Computed values

crystal  system  functional  remark  Cu 2p3/2 BE (vs. EF, one-point calibration to experiment) [eV]  copper 2p3/2 core-electron binding energy shift (ΔCEBE) from the same level in the substrate [eV]  initial-state Cu 2p3/2 chemical shift referenced to the substrate signal [eV]  ΔBE_final(Cu 2p3/2) vs. substrate peak [eV]
clean Cu(111) surface  surface Cu atom (bonded to 9 Cu, and to C and Ru of the adsorbate; 0.1 Å above the adsorbate-free surface's top heavy atom; one of 2 alike) beside reacted tricarbonyl(1,3-cyclohexadiene)ruthenium (split into C8H8O2Ru (on Cu) and CO (on Cu)), θ = 1.14 nm⁻²  r2SCAN ΔSCF on r2SCAN+rVV10 geometries  its lab check passed, but had no case like this; other products may be lower  932.83  0.02  0.02  0.00